Calculated properties

When cubic NiSb3 (nickel antimonide) [#204] is calculated with r²SCAN, the ε2 at 3 eV excluding the intraband (Drude) term is 20 and the ε2 at 5 eV excluding the intraband (Drude) term is 7.7. When orthorhombic Mg-In-Al compound Mg2InAl [#47] is calculated with r²SCAN, the ε2 at 0.5 eV excluding the intraband (Drude) term is 51, the ε2 at 0.75 eV excluding the intraband (Drude) term is 18, the ε2 at 1 eV excluding the intraband (Drude) term is 13, the ε2 at 1.25 eV excluding the intraband (Drude) term is 25, the ε2 at 1.5 eV excluding the intraband (Drude) term is 39 and the ε2 at 2 eV excluding the intraband (Drude) term is 30. We ran r²SCAN on orthorhombic Cu-Au-Ga compound Cu3Au4Ga [#51] and found that its ε2 at 0.5 eV excluding the intraband (Drude) term is 97, its ε2 at 0.75 eV excluding the intraband (Drude) term is 45, its ε2 at 1 eV excluding the intraband (Drude) term is 26, its ε2 at 1.25 eV excluding the intraband (Drude) term is 12, its ε2 at 1.5 eV excluding the intraband (Drude) term is 6.9 and its ε2 at 2 eV excluding the intraband (Drude) term is 6.2. We ran r²SCAN on Sc2Fe3Ru [P63/mmc] and found that its ε2 at 3 eV excluding the intraband (Drude) term is 18 and its ε2 at 5 eV excluding the intraband (Drude) term is 8.8. We ran r²SCAN on Sr2MgGa4Ge3 [P-4m2] and found that its ε2 at 0.5 eV excluding the intraband (Drude) term is 83, its ε2 at 0.75 eV excluding the intraband (Drude) term is 37, its ε2 at 1 eV excluding the intraband (Drude) term is 23, its ε2 at 1.25 eV excluding the intraband (Drude) term is 23, its ε2 at 1.5 eV excluding the intraband (Drude) term is 30 and its ε2 at 2 eV excluding the intraband (Drude) term is 29. When tetragonal La-Ag-Al compound LaAgAl3 [#119] is calculated with r²SCAN, the ε2 at 3 eV excluding the intraband (Drude) term is 13 and the ε2 at 5 eV excluding the intraband (Drude) term is 7.6. When Nb4AlSnC2 [P-6m2] is calculated with r²SCAN, the ε2 at 3 eV excluding the intraband (Drude) term is 16 and the ε2 at 5 eV excluding the intraband (Drude) term is 13. When orthorhombic Zr-Ni-Rh compound Zr2NiRh [#38] is calculated with r²SCAN, the ε2 at 0.5 eV excluding the intraband (Drude) term is 80, the ε2 at 0.75 eV excluding the intraband (Drude) term is 51, the ε2 at 1 eV excluding the intraband (Drude) term is 38, the ε2 at 1.25 eV excluding the intraband (Drude) term is 29, the ε2 at 1.5 eV excluding the intraband (Drude) term is 27 and the ε2 at 2 eV excluding the intraband (Drude) term is 22. When Pt2SbS4 [I41/a] is calculated with r²SCAN, the ε2 at 0.5 eV excluding the intraband (Drude) term is 10, the ε2 at 0.75 eV excluding the intraband (Drude) term is 6.7, the ε2 at 1 eV excluding the intraband (Drude) term is 7.4, the ε2 at 1.25 eV excluding the intraband (Drude) term is 7.5, the ε2 at 1.5 eV excluding the intraband (Drude) term is 8.7 and the ε2 at 2 eV excluding the intraband (Drude) term is 7.0. When tetragonal Co-Ga compound Co2Ga [#139] is calculated with r²SCAN, the ε2 at 3 eV excluding the intraband (Drude) term is 9.4 and the ε2 at 5 eV excluding the intraband (Drude) term is 6.8. We ran r²SCAN on monoclinic Hf-Zr-Zn compound Hf2ZrZn [#10] and found that its ε2 at 0.5 eV excluding the intraband (Drude) term is 63, its ε2 at 0.75 eV excluding the intraband (Drude) term is 46, its ε2 at 1 eV excluding the intraband (Drude) term is 47, its ε2 at 1.25 eV excluding the intraband (Drude) term is 36, its ε2 at 1.5 eV excluding the intraband (Drude) term is 27 and its ε2 at 2 eV excluding the intraband (Drude) term is 23. We ran r²SCAN on Rh2AgGa2 [P4/mbm] and found that its ε2 at 3 eV excluding the intraband (Drude) term is 7.4 and its ε2 at 5 eV excluding the intraband (Drude) term is 7.3. When rhombohedral Ba-Sr-Zn-Al compound BaSrZnAl [#160] is calculated with r2SCAN+rVV10, the ε2 at 3 eV excluding the intraband (Drude) term is 3.7 and the ε2 at 5 eV excluding the intraband (Drude) term is 3.3. We ran r²SCAN on monoclinic Zr-Ti-Ni compound ZrTiNi2 [#11] and found that its ε2 at 3 eV excluding the intraband (Drude) term is 19 and its ε2 at 5 eV excluding the intraband (Drude) term is 9.3. We ran r²SCAN on orthorhombic Sc2Ru3Si5 (scandium ruthenium silicide) [#72] and found that its ε2 at 3 eV excluding the intraband (Drude) term is 16 and its ε2 at 5 eV excluding the intraband (Drude) term is 11. When orthorhombic ZrTaB2 (zirconium tantalum boride) [#38] is calculated with r²SCAN, the ε2 at 3 eV excluding the intraband (Drude) term is 14 and the ε2 at 5 eV excluding the intraband (Drude) term is 13. When monoclinic Hf-Zn-Ga compound Hf2Zn2Ga [#12] is calculated with r²SCAN, the ε2 at 0.5 eV excluding the intraband (Drude) term is 58, the ε2 at 0.75 eV excluding the intraband (Drude) term is 47, the ε2 at 1 eV excluding the intraband (Drude) term is 34, the ε2 at 1.25 eV excluding the intraband (Drude) term is 29, the ε2 at 1.5 eV excluding the intraband (Drude) term is 24 and the ε2 at 2 eV excluding the intraband (Drude) term is 16. We ran r²SCAN on Ni2GeP [Pnma] and found that its ε2 at 0.5 eV excluding the intraband (Drude) term is 70, its ε2 at 0.75 eV excluding the intraband (Drude) term is 38, its ε2 at 1 eV excluding the intraband (Drude) term is 28, its ε2 at 1.25 eV excluding the intraband (Drude) term is 31, its ε2 at 1.5 eV excluding the intraband (Drude) term is 34 and its ε2 at 2 eV excluding the intraband (Drude) term is 18. When orthorhombic Ca-Ni-Pt-Sn compound Ca2NiPtSn4 [#38] is calculated with r²SCAN, the ε2 at 0.5 eV excluding the intraband (Drude) term is 38, the ε2 at 0.75 eV excluding the intraband (Drude) term is 29, the ε2 at 1 eV excluding the intraband (Drude) term is 20, the ε2 at 1.25 eV excluding the intraband (Drude) term is 19, the ε2 at 1.5 eV excluding the intraband (Drude) term is 18 and the ε2 at 2 eV excluding the intraband (Drude) term is 19. When orthorhombic Sm-Tl compound Sm2Tl [#59] is calculated with r²SCAN, the ε2 at 0.5 eV excluding the intraband (Drude) term is 43, the ε2 at 0.75 eV excluding the intraband (Drude) term is 41, the ε2 at 1 eV excluding the intraband (Drude) term is 30, the ε2 at 1.25 eV excluding the intraband (Drude) term is 27, the ε2 at 1.5 eV excluding the intraband (Drude) term is 25 and the ε2 at 2 eV excluding the intraband (Drude) term is 18. When Mg4RhIrSn2 [P-6m2] is calculated with r²SCAN, the ε2 at 3 eV excluding the intraband (Drude) term is 7.8 and the ε2 at 5 eV excluding the intraband (Drude) term is 7.7. We ran r²SCAN on Ba2InSn3 [Cm] and found that its ε2 at 3 eV excluding the intraband (Drude) term is 17 and its ε2 at 5 eV excluding the intraband (Drude) term is 6.2. We ran r²SCAN on tetragonal ErNiBC [#129] and found that its ε2 at 3 eV excluding the intraband (Drude) term is 10 and its ε2 at 5 eV excluding the intraband (Drude) term is 4.9. We ran r²SCAN on orthorhombic Ca-Pt-Zn compound CaPt2Zn5 [#71] and found that its ε2 at 3 eV excluding the intraband (Drude) term is 6.8 and its ε2 at 5 eV excluding the intraband (Drude) term is 4.9. We ran r²SCAN on orthorhombic Fe-Co-Rh compound Fe6CoRh [#65] and found that its ε2 at 0.5 eV excluding the intraband (Drude) term is 62, its ε2 at 0.75 eV excluding the intraband (Drude) term is 36, its ε2 at 1 eV excluding the intraband (Drude) term is 25, its ε2 at 1.25 eV excluding the intraband (Drude) term is 27, its ε2 at 1.5 eV excluding the intraband (Drude) term is 23 and its ε2 at 2 eV excluding the intraband (Drude) term is 21. When orthorhombic Gd-Pt compound Gd2Pt [#62] is calculated with r²SCAN, the ε2 at 0.5 eV excluding the intraband (Drude) term is 45, the ε2 at 0.75 eV excluding the intraband (Drude) term is 32, the ε2 at 1 eV excluding the intraband (Drude) term is 25, the ε2 at 1.25 eV excluding the intraband (Drude) term is 25, the ε2 at 1.5 eV excluding the intraband (Drude) term is 24 and the ε2 at 2 eV excluding the intraband (Drude) term is 15. We ran r2SCAN+rVV10 on monoclinic Y-Zr-Bi compound Y5ZrBi6 [#12] and found that its ε2 at 3 eV excluding the intraband (Drude) term is 13 and its ε2 at 5 eV excluding the intraband (Drude) term is 9.1. When CrCoIr6 [P4/mmm] is calculated with r²SCAN, the ε2 at 3 eV excluding the intraband (Drude) term is 22 and the ε2 at 5 eV excluding the intraband (Drude) term is 7.7. We ran r²SCAN on monoclinic Tb2Al3Si2 (terbium aluminum silicide) [#12] and found that its ε2 at 3 eV excluding the intraband (Drude) term is 21 and its ε2 at 5 eV excluding the intraband (Drude) term is 8.8. When MgAg2 [Cmcm] is calculated with r²SCAN, the ε2 at 3 eV excluding the intraband (Drude) term is 3.9 and the ε2 at 5 eV excluding the intraband (Drude) term is 3.4. When tetragonal Mg-Zn-In compound Mg5ZnIn8 [#82] is calculated with r²SCAN, the ε2 at 0.5 eV excluding the intraband (Drude) term is 172, the ε2 at 0.75 eV excluding the intraband (Drude) term is 119, the ε2 at 1 eV excluding the intraband (Drude) term is 84, the ε2 at 1.25 eV excluding the intraband (Drude) term is 62, the ε2 at 1.5 eV excluding the intraband (Drude) term is 42 and the ε2 at 2 eV excluding the intraband (Drude) term is 22. When orthorhombic Hf-Pd-Al compound HfPdAl [#62] is calculated with r²SCAN, the ε2 at 0.5 eV excluding the intraband (Drude) term is 62, the ε2 at 0.75 eV excluding the intraband (Drude) term is 45, the ε2 at 1 eV excluding the intraband (Drude) term is 45, the ε2 at 1.25 eV excluding the intraband (Drude) term is 28, the ε2 at 1.5 eV excluding the intraband (Drude) term is 21 and the ε2 at 2 eV excluding the intraband (Drude) term is 16.